Computed values

The (10-1) surface of Ca2ScHfBi4 (space group P2/m) (ending in Bi over CaSc and, on the other side, ending in Bi over CaHf) was studied in r²SCAN+rVV10, where its averaged surface energy E_surf equals 0.65 J/m2 and its azimuthally averaged mean surface stress (tensile > 0) equals 1.1 N/m.

A complex of In substituting for Ga and a N self-interstitial in wurtzite GaN (space group P6₃mc) was studied in hybrid DFT (HSE06) (remark: shallow levels aren't counted), where its highest stable charge state equals 2 e.

The (011) facet of Ba4 Fe3 Se10 (space group P2₁/c) (Se-terminated, with Ba and Se beneath) was studied in r²SCAN+rVV10, where its local magnetic moment of the topmost Fe atoms equals 3.53 Bohr magnetons.

Within DFT (r2SCAN), the (011) surface of CuTi(PO4)2 (space group P21/m) (ending in half a plane of O over Cu, half a plane of O and P) is found to have a local magnetic moment of the topmost Cu atoms of 0.65 Bohr magnetons.

The (110) facet of Ag2 Ge1 Te3 (space group Cmc2₁) (GeTe₂-terminated, with Ag beneath, from the bulk band edges) was studied in r²SCAN+rVV10, where its electron affinity equals 4.77 eV.

Within r²SCAN+rVV10, the (100) surface of Ba3SiS5 (space group Pnma) (ending in Ba over S and 2 S, from the bulk band edges) is found to have an ionization energy of 4.41 eV.

Within DFT (r2SCAN), the (010) facet of Au1 Gd1 (space group Cmcm) (Gd-terminated, with Au beneath) is found to have a local magnetic moment of the topmost Gd atoms of 7.17 Bohr magnetons.

The (011) surface of MoFe2B4 (space group Immm) (ending in Mo over Fe) was studied in DFT (r2SCAN), where its work function Φ equals 4.11 eV.

Within hybrid DFT (HSE06), Ge substituting for As in As2 Ca1 Ga2 (space group P6₃/mmc) is found to have a (0/-1) defect level above the top of the valence band of 0.00 eV and a (0/-1) defect level below the bottom of the conduction band of 0.48 eV.

The (001) surface of BPS4 (space group I222) (ending in 2 S over BP, from the bulk band edges) was studied in r²SCAN+rVV10, where its ionization energy equals 6.11 eV.

Li substituting for Ca in C₁₂H₁₆CaK₂N₁₂O₁₆ (space group C2/m) (μi fixed by the host's decomposition phases) was studied in r²SCAN+rVV10 with HSE06 band edges (remark: further charges may be stable), where its defect formation energy with EF halfway between the VBM and CBM equals 0.77 eV.

Within r²SCAN with HSE06 band edges, Al substituting for Zr in ordered Hf₀.₈₇₅Zr₀.₁₂₅O₂ (space group P1) (remark: further charges may be stable) is found to have a full width at half maximum of the emission band at room temperature for electron capture at charge 0 of 0.73 eV.